DFT results

formula & system & method & remark & result \\
\hline
monoclinic hafnium dioxide & interstitial W atom (W$_{\mathrm{i}}$), spin magnetic moments of 0 and 1 μB in charge states +6 and +5, respectively & r²SCAN & an unsure charge correction & ΔQ (+6/+5) 2.14 amu^½ Å; maximum atomic displacement between charge states +6 and +5 0.11 Å \\
Gd-doped m-Hf$_{0.75}$Zr$_{0.25}$O$_{2}$ (P21/c), 6.25 cat% Gd, with 1.56% compensating O vacancies & 0 GPa, Hf$_{23}$Zr$_{7}$Gd$_{2}$O$_{63}$ quasirandom supercell, single configuration & r²SCAN+rVV10 & - & effective CN of Gd 6.8; mean bond length of gadolinium atoms 2.293 Å; effective CN of Hf 6.6; mean bond length of hafnium atoms 2.124 Å; effective CN of Zr 6.5; mean bond length of zirconium atoms 2.135 Å \\